First-principles data

Crystal, System, Functional, Remark, Reaction energy (each species adsorbed separately) [eV]
the reaction N2H4* → NH2NH* + H* on Mo(321) precovered with 7.2 Cl per nm², 1.11 nm² cell, optB88-vdW//rev-vdW-DF2, not checked against measurements, -0.45